YPtAs in P6₃/mmc; r2SCAN+rVV10, from the elastic constants; polycrystalline longitudinal sound velocity: 4.43 km s⁻¹; transverse elastic wave velocity vt of the polycrystalline material: 2.28 km s⁻¹; Debye temperature (TD) derived from the elastic tensor: 280 K